Computed values

* C$_2$H$_4$LiNaO$_5$ (P$\bar{1}$): DFT-HSE06 calculated direct gap E$_g$^dir 6.58 eV, calculated band gap with SOC 6.53 eV
* Cs3 H6 K2 Rb1 (C2/m, #12): DFT-HSE06 calculated direct gap E$_g$^dir 3.51 eV, calculated band gap with SOC 3.45 eV
* RbU(BO$_3$)$_2$ (R$\bar{3}$): DFT-HSE06 calculated direct gap E$_g$^dir 4.03 eV
* gadolinium copper tin sulfide (Gd$_3$CuSnS$_7$) (P6$_3$): DFT-r2SCAN calculated direct gap E$_g$^dir 1.83 eV, calculated band gap with SOC 1.80 eV